Crystal	Symmetry	Case	Functional	Result
MgCo2Si	P4/mmm	-	r2SCAN+SOC	orbital moment μL of Co for spins parallel to the c axis 0.019 μB; orbital magnetic moment of cobalt with spins along the a axis 0.032 μB
Mn2RuTe6	P-31m	-	r2SCAN+SOC	orbital moment μL of Mn for spins parallel to the c axis 0.059 μB; orbital moment μL of Ru for spins parallel to the c axis 0.087 μB; orbital moment μL of Te for spins parallel to the c axis 0.025 μB; orbital moment μL of Ru with magnetisation parallel to [1 −1 0] 0.051 μB; orbital moment μL of Te with magnetisation parallel to [1 −1 0] 0.026 μB
Ag2MnInSe4	I-4	-	r2SCAN+SOC	orbital moment μL of Mn for spins parallel to the c axis 0.017 μB; orbital moment μL of Se for spins parallel to the c axis 0.009 μB; orbital magnetic moment of manganese with spins along the a axis 0.021 μB; orbital magnetic moment of selenium with spins along the a axis 0.010 μB
Ba2RhPt	Amm2	-	DFT-r2SCAN	electric field gradient Vzz at Rh -2.54 ×10²¹ V/m²; Rh quadrupolar asymmetry parameter ηQ 0.93; electric field gradient Vzz at Pt -16.7 ×10²¹ V/m²; Pt quadrupolar asymmetry parameter ηQ 0.27
Cs2UMo3O12	P2/c	-	r2SCAN+U	net spin moment 0.1 μ_B/atom
bismuth titanate	Pc	antisite Ti on the Bi sublattice, site 2a at 0.45 0.25 0.74, in the growth that favours it most	r2SCAN with HSE06 band edges	formation energy (charge +1, Fermi level at VBM) -1.00 eV
La0.5Y0.5LuO3/YLuO3 on LaInO3(001)	-	-	a dielectric-dependent hybrid+SOC	valence-band edge of La0.5Y0.5LuO3 above that of YLuO3 -0.008 eV
Na3OsN3	Cmcm	189Os Mössbauer resonance	DFT-r2SCAN	signed quadrupole coupling constant (QCC) of Os 45.72 mm/s; electric field gradient Vzz at Os 64.2 ×10²¹ V/m²; Os quadrupolar asymmetry parameter ηQ 0.15
BiF5	I4/m	Sb on Bi's site, in equilibrium with the phases into which the crystal would decompose	r2SCAN+rVV10 with HSE06 band edges	formation energy (charge +1, Fermi level at VBM) -1.18 eV; formation energy (charge 0, Fermi level at VBM) 0.25 eV
GeIrSe	P2_1	substitutional Cl on the Se site, site 2a at 0.34 0.26 0.94	DD-RSH-CAM	(0/+) CTL above the VBM 0.54 eV; (0/+) CTL below the CBM 0.61 eV; (-/0) CTL above the VBM 0.65 eV; (-/0) CTL below the CBM 0.50 eV
IrPd4Al5	P4/mmm	193Ir Mössbauer resonance	DFT-r2SCAN	quadrupole splitting ΔEQ of Ir 0.06 mm/s
KMnCl3·2H2O	P-1	-	r2SCAN+SOC	mL(Mn) with the spin axis along [0.46 1 −0.66] 0.005 μB; mL(Mn) with the spin axis along [0.48 0.40 1] 0.003 μB
RbBO2	R-3c	at 300 K	DFT-r2SCAN	lattice contribution to the thermal conductivity along a within one grain of size 100 nm 0.87 W/(m K); intragrain lattice thermal conductivity along b for a grain size of 100 nm 0.87 W/(m K); c-axis κph within one 100 nm crystallite 0.58 W/(m K)
V2MoSe6	C2/m	-	DFT-r2SCAN	Curie–Weiss temperature -0.096 K
LaAuSbS	R-3m	-	r2SCAN+rVV10	electric field gradient Vzz at Au 19.7 ×10²¹ V/m²; Au quadrupolar asymmetry parameter ηQ 0.00
Sc8MnGa2	Immm	-	DFT-r2SCAN	antiferromagnetic transition temperature 339 K; mean-field transition temperature TMF 479 K; Curie–Weiss temperature 245 K; spin wave (SW) bandwidth WSW 108 meV; maximum spin wave speed c_max 21 km s⁻¹; magnon velocity (minimum) 13 km s⁻¹